Computed values

Task: estimate the r²SCAN result for a Ge–C defect pair (GeGa–CO) in monoclinic Ga₂O₃ (charge -1, at a 4-fold site of O and a 4-fold site of Ga, Cs symmetry).
Answer: d(C–Ge) at the defect 1.814 Å and net integrated spin magnetization 0 μB